Formula & Space group & Case & Functional & Result \\
\hline
α-germanium telluride & R3m, rhombohedral & Bi_{Te}, 1 in 16 & PBEsol & a 4.152 Å; cell length c 10.48 Å; mean distance between the dopant and its 6 nearest neighbours 2.962 Å; volumetric strain based on volume per atom -0.524 % \\
NbWC & P4/nmm & Ta substituting for Nb, 1 in 8 & r2SCAN & a 3.207 Å; cell length c 7.643 Å; mean distance between the dopant and its 5 nearest neighbours 2.233 Å; volumetric strain based on volume per atom -0.104 % \\
In4NP2As & R3m, rhombohedral & - & PBEsol & a 4.030 Å; cell length c 39.88 Å; theoretical density 5.419 g/cm3; mean NN distance 2.411 Å; shortest nearest-neighbor distance 2.159 Å \\
ordered In0.5Ga0.5P & R3m, rhombohedral & Pb_{In} (site 2 of 2), under -1% of biaxial strain in the (0001) plane ({111} on the underlying cubic axes), 1 in 8 & PBE & a 4.012 Å; cell length c 40.48 Å; mean distance between the dopant and its 4 nearest neighbours 2.663 Å; volumetric strain based on volume per atom 1.077 % \\
ordered Ge0.5Si0.5O2 & P21, monoclinic & - & PBEsol & a 4.999 Å; b 5.038 Å; cell length c 7.036 Å \\
Cd2HgS3 & Cm, monoclinic & - & PBE & a 7.279 Å; b 12.61 Å; cell length c 4.206 Å \\
WReO6 & Cmmm & - & r2SCAN & a 7.367 Å; b 12.77 Å; cell length c 7.578 Å \\
In4NP2Sb & P-4m2 & As substituting for P, 1 in 8 & PBE & a 4.194 Å; cell length c 11.69 Å; mean distance between the dopant and its 4 nearest neighbours 2.640 Å; volumetric strain based on volume per atom 0.703 % \\